Crystal; Space group; Theory; Electron effective mass m* [m0]; experiment
monoclinic VPbRbS4; P2_1/m, #11; r²SCAN+rVV10; 3.30; -
AgCuZrTe3; C2/m; r²SCAN+rVV10; 0.84; -
SiO2; P212121; r²SCAN; 0.55; SiO2 (amorphous): electron mass = 0.5 m_e (film, tunnelling effective mass, thermally grown thin oxide, Fowler-Nordheim tunnelling)
Li3Eu2NbN4; C2/c; r²SCAN; 1.00; -
rhombohedral Sm3CeCs4S8; R-3m, #166; r²SCAN+rVV10; 0.55; -
triclinic ReTlLi2Br8; P-1, #2; r²SCAN+rVV10; 2.60; -
monoclinic OsTlNa2Br8; P2/m, #10; r²SCAN+rVV10; 0.79; -
tetragonal In3K2; I4/mmm, #139; r²SCAN; 0.20; -
rhombohedral RhTlK2Cl6; R-3, #148; r²SCAN+rVV10; 0.76; -
monoclinic ZrCuLiSe3; P2_1/m, #11; r²SCAN; 0.53; -
monoclinic PtSeO3; P2_1/m, #11; r²SCAN+rVV10; 1.90; -
trigonal CaTlCsCl6; P312, #149; r²SCAN+rVV10; 1.50; -
Ti4O7; C2/m; r²SCAN+U; 3.30; -
U3Pt3Sb4; I-43d; r²SCAN; 5.30; -
monoclinic SnAg2F8; C2/m, #12; r²SCAN; 4.60; -
monoclinic SrS2C2N2; C2/c, #15; r²SCAN; 2.20; -
Rb3LiNp3S8; R-3m; r²SCAN+rVV10; 6.10; -
tetragonal HfO2; -; r²SCAN; 0.96; -
HoYSe2Br2; Pmm2; r²SCAN+rVV10; 1.00; -
triclinic Ba3Sb2O6; P-1, #2; r²SCAN; 2.70; -
triclinic C9H13N3O; P-1, #2; r²SCAN+rVV10; 2.60; -
monoclinic MnMgCsBr5; C2/c, #15; r²SCAN+U+rVV10; 0.60; -
orthorhombic MnNa3H7; Fmm2, #42; r²SCAN; 1.90; -
tetragonal PbRb2Cl2F4; I4/mmm, #139; r²SCAN+rVV10; 0.96; -
hexagonal MnO2; P6_3mc, #186; r²SCAN+U+rVV10; 0.95; -
Cs2CaNb2O7; I4/mmm; r²SCAN; 0.49; -
orthorhombic NiNa2O3; Fddd, #70; r²SCAN+U; 3.60; -
triclinic Li4Mn3FeB4O12; P1, #1; r²SCAN+U; 0.76; -
tetragonal FeHgCs2Br6; I4/mmm, #139; r²SCAN+U+rVV10; 0.63; -
Cs2NaBiBr6; Fm-3m; r²SCAN+rVV10; 0.47; -
tetragonal SnBaP2; I-42d, #122; r²SCAN+rVV10; 0.53; -
1T-SnSe2; P-3m1; r²SCAN+rVV10; 0.35; electron mass = 0.4 m_e (trigonal)